With EAM (force field), we obtain for tetragonal NiPt2Fe (P4/mmm, no. 123) a volume of 12.7 Å³ per atom.
Calculations on orthorhombic Nb2TaP3 (Immm, no. 71) with DFT-PBE yield a volume of 16.3 Å³ per atom.